| Compound | Case | Theory | Remark | Height of I above the clean surface's top atoms [Å] | Displacement of I from the lattice site [Å] | Distance from I to the nearest Ru [Å] | Bader charge of I [e] | Largest displacement of a host atom [Å] |
|---|---|---|---|---|---|---|---|---|
| Ru(101̄1) with one top-layer Ru atom replaced by I | I moves off-site on relaxation | rev-vdW-DF2 | metastable, as the impurity lies lower away from the site | 1.46 | 1.59 | 2.73 | -0.17 | 0.05 |